crystal, symmetry, functional, result, lab value
OsSbSe, P2_1/c, DFT (r2SCAN), density 10.73 g/cc; energy relative to competing phases -71 meV per atom; cohesive energy (E_coh) 4.64 eV atom⁻¹, "density 10.89 g/cm³ (arsenopyrite type, 298 K, X-ray density)"
NbRb2HO3, I4mm, hybrid DFT (HSE06), calculated min. direct gap 3.13 eV; density 4.42 g/cc; energy relative to competing phases 17 meV per atom, -
Cr3MoS6, R-3, DFT (r2SCAN), density 4.16 g/cc; energy relative to competing phases 49 meV per atom; cohesive energy (E_coh) 4.34 eV atom⁻¹, -
Be2SrSi2, I4/mmm, DFT-PBE, magnetic moment per atom 0.00 μB per atom, -
LiVO5P, P1, r2SCAN+U+rVV10, volume per atom 10.4 Å^3/atom, -
Al2FeS4, P-3m1, r2SCAN+rVV10, formation enthalpy -1.01 eV atom⁻¹, -
SnCsBrCl2, P4/mbm, r2SCAN+rVV10, density 3.88 g/cc; energy relative to competing phases 14 meV per atom; cohesive energy (E_coh) 3.26 eV atom⁻¹, -
PbHf2O6, P42/mnm, DFT (r2SCAN), formation enthalpy -2.80 eV atom⁻¹, -
SnP2S6, C2, HSE06+D3, formation enthalpy -0.36 eV atom⁻¹, -
CuCsF4, I4/mcm, hybrid DFT (HSE06), calculated min. direct gap 4.28 eV; density 3.61 g/cc, -
Sn7Ni3Na6O20, P2_1/m, r2SCAN+U, density 5.19 g/cc; energy relative to competing phases 37 meV per atom, -
Al2ScLa, P4/mmm, DFT (r2SCAN), magnetic moment per atom 0.00 μB per atom, -